DFT results

When C₁₄H₁₄ClN [P-1, #2] is calculated with HSE, the calculated least direct gap is 3.93 eV and the calculated band gap with spin-orbit coupling is 3.81 eV.
When AcLaNa₂Se₄ [P2/m, #10] is calculated with HSE, the calculated least direct gap is 2.94 eV, the calculated band gap with spin-orbit coupling is 2.81 eV and the calculated least direct gap with spin-orbit coupling is 2.84 eV.
We ran HSE on CeDyS₃ [Pnma, #62] (remark: 4f levels left out) and found that its calculated least direct gap is 1.51 eV.
We ran HSE on Na2(O2)Cl [C2/m] and found that its calculated least direct gap is 2.50 eV.
When Cu₂I₄LiNa [I-42m, #121] is calculated with r2SCAN+rVV10, the calculated least direct gap is 2.33 eV and the calculated band gap with spin-orbit coupling is 2.22 eV.
We ran HSE on K4Pb3O8 [R-3m] and found that its calculated least direct gap is 1.93 eV, its calculated band gap with spin-orbit coupling is 1.94 eV and its calculated least direct gap with spin-orbit coupling is 1.94 eV.
We ran HSE on Li₃PuSc₂Te₆ [C2/m, #12] and found that its calculated least direct gap is 1.35 eV.
We ran HSE on Cl₅Cs₃I₂Pb₂ [I4/mmm, #139] and found that its calculated least direct gap is 2.97 eV, its calculated band gap with spin-orbit coupling is 1.96 eV and its calculated least direct gap with spin-orbit coupling is 1.96 eV.